Computed values

With GGA-PBEsol, we obtain for Ba2O6TaTi (space group P4/mmm, tetragonal) ([100]–[001] shear strain: +3.38%) an electronic density of states near the Fermi level (within about 0.2 eV) of 0.229 states/eV per atom.
With GGA-PBE, we obtain for MoN2Ti (space group P-6m2, hexagonal) (+1.5% strain applied along the [0001] axis) an electronic density of states near the Fermi level (within about 0.2 eV) of 0.447 states/eV per atom, a total energy per atom referenced to zero strain of 4.005 meV/atom and a σ_uniaxial (tensile > 0) of 8.812 GPa.
Calculations on Al3O6Ti (space group R3, rhombohedral) (+2.25% (0001) biaxial strain) with r²SCAN yield an electronic density of states near the Fermi level (within about 0.2 eV) of 0.428 states/eV per atom, a degree of spin polarisation around EF of 100 % and a max. atomic spin moment ms of 0.712 μB.
With GGA-PBEsol, we obtain for Fe4RhCo3 (space group P4/mmm) (at 9 GPa) an electronic density of states near the Fermi level (within about 0.2 eV) of 0.832 states/eV per atom, a degree of spin polarisation around EF of -60.16 % and a max. atomic spin moment ms of 2.771 μB.
Calculations on KO6TaTi2 (space group P4mm, tetragonal) with GGA-PBE (remark: not the ground state) yield an electronic density of states near the Fermi level (within about 0.2 eV) of 0.295 states/eV per atom, a degree of spin polarisation around EF of 69.46 % and a max. atomic spin moment ms of 0.892 μB.
With MS2, we obtain for fluorite-type Al2Au (under 8 GPa) an electronic density of states near the Fermi level (within about 0.2 eV) of 0.287 states/eV per atom and a Fermi velocity averaged over the Fermi surface of 11.21 10⁵ m/s.
With r²SCAN, we obtain for L12 AuCu3 (+3% strain applied along the [001] axis) an electronic density of states near the Fermi level (within about 0.2 eV) of 0.289 states/eV per atom, a Fermi velocity averaged over the Fermi surface of 8.791 10⁵ m/s, a total energy per atom referenced to zero strain of 2.640 meV/atom and a σ_uniaxial (tensile > 0) of 3.016 GPa.
Calculations on MoReS4 (space group P-6m2, hexagonal) (under 0.5 GPa) with GGA-PBEsol yield an electronic density of states near the Fermi level (within about 0.2 eV) of 0.541 states/eV per atom.